{"compound": "YUO4", "space_group": "R-3m, #166", "method": "r²SCAN", "G [GPa]": 75, "Young's modulus E [GPa]": 199}
{"compound": "Si7N8", "space_group": "Imm2, #44", "method": "r²SCAN", "G [GPa]": 103, "Young's modulus E [GPa]": 260}
{"compound": "Li4FeNb3O12", "space_group": "R3, #146", "method": "r²SCAN", "G [GPa]": 72, "Young's modulus E [GPa]": 182}
{"compound": "LuHf2TaC4", "space_group": "R-3m, #166", "method": "r²SCAN", "G [GPa]": 183, "Young's modulus E [GPa]": 435}
{"compound": "CaTaN2", "space_group": "Fd-3m, #227", "method": "r²SCAN", "G [GPa]": 161, "Young's modulus E [GPa]": 389}
{"compound": "ordered Mg0.25Zn0.75Se", "space_group": "P-43m, #215", "method": "r²SCAN", "G [GPa]": 26, "Young's modulus E [GPa]": 67}
{"compound": "K2Cr3S6", "space_group": "C2/m, #12", "method": "r²SCAN", "G [GPa]": 25, "Young's modulus E [GPa]": 65}
{"compound": "In3W4N6", "space_group": "P-6m2, #187", "method": "r²SCAN+rVV10", "G [GPa]": 101, "Young's modulus E [GPa]": 261}
{"compound": "CsAlF4", "space_group": "P4/mbm, #127", "method": "r²SCAN+rVV10", "G [GPa]": 39, "Young's modulus E [GPa]": 94}
{"compound": "CsTa2S4", "space_group": "Pmmn, #59", "method": "r²SCAN", "G [GPa]": 26, "Young's modulus E [GPa]": 68}
{"compound": "MnRhTe", "space_group": "F-43m", "method": "r²SCAN", "G [GPa]": 30, "Young's modulus E [GPa]": 83}
{"compound": "AcAu2", "space_group": "P6/mmm, #191", "method": "r²SCAN+rVV10", "G [GPa]": 20, "Young's modulus E [GPa]": 55}
{"compound": "PdAg2S", "space_group": "Cmcm", "method": "r²SCAN", "G [GPa]": 15, "Young's modulus E [GPa]": 43}
{"compound": "MoZnGa2", "space_group": "I4/mmm, #139", "method": "r²SCAN", "G [GPa]": 107, "Young's modulus E [GPa]": 261}
{"compound": "ScZr3Si4Te4", "space_group": "P4mm, #99", "method": "r²SCAN+rVV10", "G [GPa]": 41, "Young's modulus E [GPa]": 97}
{"compound": "Re4MnIr5", "space_group": "Pmma, #51", "method": "r²SCAN", "G [GPa]": 207, "Young's modulus E [GPa]": 517}
{"compound": "ordered Cd2Ta0.5Nb1.5O7", "space_group": "R-3m, #166", "method": "r²SCAN", "G [GPa]": 88, "Young's modulus E [GPa]": 225}
{"compound": "PbTiI6", "space_group": "P-3m1", "method": "r²SCAN", "G [GPa]": 2, "Young's modulus E [GPa]": 6}
{"compound": "CeHfO4", "space_group": "Fd-3m, #227", "method": "r²SCAN", "G [GPa]": 97, "Young's modulus E [GPa]": 254}
{"compound": "Li3Ti3Ta5Ir8Si8", "space_group": "R3m", "method": "r²SCAN", "G [GPa]": 96.8, "Young's modulus E [GPa]": 251}
{"compound": "WCo6Pt", "space_group": "Amm2, #38", "method": "r²SCAN", "G [GPa]": 81, "Young's modulus E [GPa]": 216}
{"compound": "LiAl7As6S2", "space_group": "P-4m2, #115", "method": "r²SCAN+rVV10", "G [GPa]": 38, "Young's modulus E [GPa]": 96}
{"compound": "Nb4C3", "space_group": "C2/c, #15", "method": "r²SCAN+rVV10", "G [GPa]": 155, "Young's modulus E [GPa]": 384}
{"compound": "Au4Ti11N8", "space_group": "R-3m, #166", "method": "PBEsol", "G [GPa]": 103, "Young's modulus E [GPa]": 268}